{"compound": "C13H23BN2", "space_group": "P2_1, #4", "method": "r²SCAN+rVV10", "distance to the next valence band [eV]": 0.00}
{"compound": "Y4Pt2Ag", "space_group": "R-3m", "method": "DFT-r2SCAN", "electrons per atom (filled shells, Y 4d)": 2.0, "band centre from the Fermi level (filled shells, Y 4d) [eV]": -2.23, "electrons per atom (filled shells, Pt 5d)": 9.0, "band centre from the Fermi level (filled shells, Pt 5d) [eV]": -3.64, "electrons per atom (filled shells, Ag 4d)": 9.7, "band centre from the Fermi level (filled shells, Ag 4d) [eV]": -5.50}